DFT results

Crystal & Symmetry & Method & Remark & Pugh's ductility index (B/G) & Longitudinal sound velocity v$_L$ [km s⁻¹] & v$_t$ [km s⁻¹] & v$_m$ [km s⁻¹] & Debye characteristic temperature [K] & Minimum lattice thermal conductivity [W m-1 K-1] \\
\hline
KMnBr$_3$ & Pnma & r2SCAN+U+rVV10 & - & 1.91 & 3.26 & 1.81 & 2.01 & 197 & 0.41 \\
C$_{13}$H$_{13}$N$_3$O$_4$ & Pc & r2SCAN+rVV10 & - & 3.19 & 3.86 & 1.81 & 2.04 & 292 & 0.96 \\
Tb$_2$Co$_2$I & P6$_3$/mmc & DFT-r2SCAN & metallic, and in good metals electrons carry most of the heat & 1.94 & 3.57 & 1.97 & 2.20 & 229 & 0.51 \\
vanadium tetrafluoride & Cmmm & r2SCAN+U+rVV10 & - & 1.89 & 3.73 & 2.07 & 2.31 & 298 & 0.82 \\
Mg$_2$Mn$_3$O$_7$ & P$\bar{1}$ & r2SCAN+U & - & 3.69 & 6.75 & 3.01 & 3.40 & 460 & 1.5 \\
C$_8$H$_7$BrO & Cc & r2SCAN+rVV10 & - & 2.64 & 3.14 & 1.58 & 1.77 & 240 & 0.73 \\
Ta4Nb5Rh2 & C2/m & DFT-r2SCAN & metallic, and in good metals electrons carry most of the heat & 2.88 & 4.99 & 2.43 & 2.73 & 315 & 0.82 \\
Rb2C6O4Br2·2H2O & P21/c & r2SCAN+rVV10 & - & 2.03 & 3.49 & 1.90 & 2.12 & 264 & 0.71 \\
Ti$_5$RhIr$_4$ & P4/mmm & DFT-r2SCAN & metallic, and in good metals electrons carry most of the heat & 2.86 & 5.28 & 2.58 & 2.90 & 351 & 0.96 \\
Ca$_2$MgCu$_3$Ga$_4$ & P$\bar{4}$m2 & DFT-r2SCAN & metallic, and in good metals electrons carry most of the heat & 2.34 & 4.59 & 2.39 & 2.68 & 302 & 0.75 \\
BaGaN & C2/m & DFT-r2SCAN & metallic, and in good metals electrons carry most of the heat & 1.61 & 4.08 & 2.38 & 2.64 & 274 & 0.60 \\
Ac(HF)(BF$_4$)$_2$F & P2$_1$/m & DFT-r2SCAN & - & 2.26 & 3.59 & 1.90 & 2.12 & 265 & 0.72 \\
Y$_3$ZrIr$_4$ & P4/mmm & DFT-r2SCAN & metallic, and in good metals electrons carry most of the heat & 3.05 & 4.25 & 2.03 & 2.28 & 253 & 0.64 \\
C$_9$H$_{18}$N$_2$O$_4$ & P2$_1$ & r2SCAN+rVV10 & - & 2.42 & 3.66 & 1.89 & 2.11 & 307 & 0.99 \\
TmZnGa & P63/mmc & DFT-r2SCAN & metallic, and in good metals electrons carry most of the heat & 1.30 & 4.43 & 2.73 & 3.02 & 336 & 0.77 \\
stillwellite-type PrGeBO$_5$ & P3$_1$ & DFT-r2SCAN & - & 2.09 & 6.78 & 3.67 & 4.09 & 533 & 1.5 \\
ZrCuIn & P6$_3$mc & DFT-r2SCAN & metallic, and in good metals electrons carry most of the heat & 1.67 & 4.97 & 2.87 & 3.19 & 355 & 0.84 \\
Ca$_4$GeP$_4$ & P4$_2$/nmc & DFT-r2SCAN & - & 1.70 & 6.09 & 3.49 & 3.88 & 402 & 0.88 \\
CaScAl$_2$ & P4/mmm & DFT-r2SCAN & metallic, and in good metals electrons carry most of the heat & 1.66 & 6.14 & 3.54 & 3.94 & 418 & 0.94 \\
TiVWAl & F-43m & DFT-r2SCAN & metallic, and in good metals electrons carry most of the heat & 2.05 & 5.72 & 3.11 & 3.47 & 418 & 1.1 \\
ordered YSe$_{0.25}$S$_{0.75}$ & P6$_3$/mmc & DFT-r2SCAN & metallic, and in good metals electrons carry most of the heat & 1.95 & 5.61 & 3.10 & 3.45 & 367 & 0.84 \\
Pd2PtCu6 & C2/m & DFT-r2SCAN & metallic, and in good metals electrons carry most of the heat & 3.43 & 4.66 & 2.14 & 2.41 & 307 & 0.91 \\
triuranium octoxide & Cmmm & r2SCAN+U & - & 2.80 & 5.69 & 2.80 & 3.14 & 376 & 1.0 \\
Ca$_2$Au$_3$ZnAl$_4$ & P$\bar{4}$m2 & DFT-r2SCAN & metallic, and in good metals electrons carry most of the heat & 3.19 & 4.12 & 1.94 & 2.18 & 240 & 0.61 \\